DFT results

pristine bixbyite In2O3(111) surface, ligand transfer O* + SOBr2 → O-SOBr* + Br*, which hands Br to a top In atom (originally bonded to 5 O), surface area of 1.78 nm² per cell
functional: RPBE//r2SCAN+rVV10
remark: not checked against measurements
initial-state adsorption energy E_ads (negative values indicate binding): -0.01 eV
reaction energy with the separated reactants as the zero of energy: -0.18 eV

Ge(001)-(2×1):H, reaction Ge2H6(g) + H* → GeH3* + GeH4(g) (exchange with a surface group; the molecule's Ge atom gives one of its own H atoms to the leaving group, and takes the surface's) at a surface Sn atom next to Ge, A = 2.56 nm² per surface cell
functional: RPBE//r2SCAN+rVV10
remark: not checked against measurements
binding energy before reaction (negative if bound): 0.34 eV
ΔE_rxn from the separated reactants to the separated products, at the most favourable site found: -0.27 eV

hydrogen-terminated germanium (111) with one Ge-H bond per top-layer atom, etch step (*Ge)GeH3 + HF(g) → *GeH + GeH3F(g) (HF breaking the last Ge-Ge back bond), simulation cell of 1.25 nm²
functional: HSE06-D3(BJ)//r2SCAN+rVV10 with a ωB97M-V cluster correction
remark: not checked against measurements
binding energy of the reactant to the surface (negative if bound): -0.15 eV
relative energy of the separated products (separated reactants = 0): 0.15 eV
adsorbed product complex energy with respect to the isolated reactants: -0.08 eV
desorption energy E_des of the volatile product: 0.23 eV

(0001)-oriented LaF3 surface, ligand transfer F* + B(NMe2)3 → NMe2* + BF(NMe2)2, which hands NMe2 to a top La atom (originally bonded to 9 F), surface area of 1.33 nm² per cell
functional: HSE06-D3(BJ)//r2SCAN+rVV10
remark: not checked against measurements
initial-state adsorption energy E_ads (negative values indicate binding): -0.97 eV